Simulation summary

Calculations on the (101) surface of AgBiOSe (P4/nmm) (3.7 Å film) with HSE06 hybrid DFT yield an average nearest-neighbor distance ⟨d_NN⟩ of 2.371 angstrom, a slab thickness between the outermost nuclei of 1.926 angstrom and a closest atom–atom distance of 2.070 angstrom. Calculations on a neutral Ir vacancy in IrNi3Si4 (R3) (32-atom cell, from the pure elements) with r2SCAN meta-GGA yield a formation energy of 2.0 eV. Calculations on Fe3GaAl2 (P4/mmm) with PET-OMat-S (machine-learned potential) yield a ΔH_f of -0.2 eV per atom. With rev-vdW-DF2, we obtain for a neutral In vacancy in LaRhIn (P31m) (27-atom cell) an electronic DOS in a window of about ±0.4 eV centered on the Fermi energy of 0.717 states/eV per atom.